HISS gives oxygen vacancy (V_O) in the vicinity of the Al₂O₃/Si(001) interface (0.5 Å into the amorphous Al2O3 from interface 2, the lower (001) face of Si against Al2O3, at a site bonded to 1 Al + 1 Si, Fermi level at the VBM of Si, against O2 molecules) (remark: one site in one model; includes a wider rearrangement of the stack; not converged with the cell's size; a lower structure may be missing; not checked against measurements) a defect formation energy in charge state +2 of 5.29 eV.
r2SCAN on PBEsol geometries predicts that Ti₅₄N₃₆O₁₀ with an amorphous structure (amorphized by a melt-quench cycle) (remark: one sample is partly crystalline; a learned potential made the glass) has a density of states at the Fermi level of 0.47 states/(eV atom).
rev-vdW-DF2 predicts that H* on Al-terminated Al₃Ta(110) with Cl preadsorbed at a coverage of 8.6 nm⁻² (lateral cell area: 1.4 nm²) (remark: the surface itself rearranges; the layer rearranges into a lower form than its reference; the layer has a lower arrangement that the search missed; may include a further rebuilding of the surface) has a minimum bond length from adsorbed-species hydrogen to surface tantalum of 1.86 Å and a minimum bond length from adsorbed-species hydrogen to surface aluminum of 1.95 Å.
RPBE on rescaled r2SCAN geometries gives an additional He atom in a-Ru₅₀Ta₅₀ (in one cell, at the most stable site, with nearby atoms Ta 1.96, Ru 2.42, Ru 2.56 Å away, without zero-point energy) (remark: not checked against measurements; a site's energy may be too low, if the glass itself settled; a learned potential made the glass) an E_sol per atom at the most stable site, He gas reference of 2.84 eV.
r2SCAN ΔSCF predicts that an O atom (bonded to 2 Si at 1.62 to 1.65 Å with an angle of 127°; 2.8 Å from the defect's centre; 4.3 Å into the amorphous SiO2 from the electrode's outer plane) at N on O's site (1.9 Å into the amorphous SiO2 from the electrode's outer plane) in a stack of amorphous SiO2 between TiN(001) electrodes with 1.7 more O per nm² (remark: atoms' shifts narrowly missed their lab check; one small model of the interface) has an O 1s core-level shift relative to the same atom in the defect-free structure of -0.51 eV.
r2SCAN+rVV10 gives the band of the antisymmetric Al-N stretch of N bonded to three Al and Hf (3 modes per cell) at the reacting site after the step N-H* + N-Hf(NH2)3* → (N)2Hf(NH2)2* + NH3 (earlier: HfCl4 binds at N-H and loses Cl as HCl, then NH3 replaces the grafted group's Cl with NH2, releasing HCl (three times)) on AlN(101̄0) fully covered with Al–NH₂ and N–H groups (one adsorbate per top-layer Al or N) (A_cell = 0.9 nm²) (remark: the product may have lower forms) a d_avg of the bonds involved in the stretching mode of 1.857 Å, a Cartesian IFC between the bonded atoms in the bond direction of 10.7 eV/Å² and a participation of the named motion in the band of 43 %.
RPBE gives Ni/Ag(111) (single adatom, 3% biaxial tensile strain) (remark: not checked against measurements) a surface migration energy by the hopping mechanism, easiest direction of 0.041 eV.
HISS gives the N(O) defect in polar orthorhombic hafnium oxide (space group Pca2₁, orthorhombic) (O site, CN = 4 (Hf), d_avg = 2.18 Å, M = 0 μB (q = +7), 1 μB (q = +6)) (remark: it has rearranged away from the named sites; one charge is never the lowest (negative U); an unsure charge correction; a lower structure may be missing) a configuration-coordinate difference ΔQ between the q = +7 and q = +6 equilibrium geometries of 7.62 amu^½ Å and a peak atomic displacement for the +7/+6 charge-state pair of 0.82 Å.
DFT (r2SCAN) predicts that a Ga atom (bonded to 4 O; 2.43 Å from the defect) at an O vacancy holding two H (charge +2; as one H on metal and a hydroxyl; the missing O was bonded to 3 Ga; nearest metals Ga at 1.8 Å, Ga at 1.9 Å, Ga at 2.3 Å, Ga at 3.0 Å and Ga at 3.7 Å) in amorphous form of Ga₂O₃ (remark: such values missed their lab check; a learned potential made the glass) has a ⁷¹Ga quadrupole coupling constant (C_Q) of -19.8 MHz and an electric field gradient asymmetry parameter of 0.75.
r2SCAN+rVV10//rev-vdW-DF2 gives Si2H6 adsorbed on Mo(321) precovered with 1.8 acac per nm² (1.67 nm² cell, acac: acetylacetonate) (remark: the same calculation in rev-vdW-DF2 missed its lab check on clean surfaces; an adsorbed state may be short-lived; only a state on top of the layer, and a chemisorbed one may have been missed; it may split as it lands; the layer has a lower arrangement that the search missed) an adsorption energy E_ads (negative = bound) of -0.41 eV.
DFT (PBEsol) predicts that diffusion of the pair of substitutional Ti and a vacancy on Rh sites along the Σ5 (310)[001] symmetric tilt grain boundary in CsCl-type RhAl (remark: not checked against measurements; a path might leave an antisite behind; may depend on the cell's width; not relaxed in its magnetic state) has a lowest-direction migration energy relative to bulk of -2.29 eV and a migration barrier in the easiest direction minus the bulk's, plus the segregation energy of -4.00 eV.
rev-vdW-DF2 predicts that the reaction Rh(MeCp)* + H* → Rh* + MeCpH* on Rh(100) (MeCpH: 1-methylcyclopentadiene) (remark: this method missed its lab check; a ligand is bound by another atom than usual; an adsorbate's ring lies on the surface, and has nearly left its metal; the saddle is only one stage's, and another may be higher; the barrier may be far too high, as the path may not begin at the reactant's lowest pose; DFT didn't follow the whole path) has a barrier height from the separately adsorbed reactants of 1.42 eV.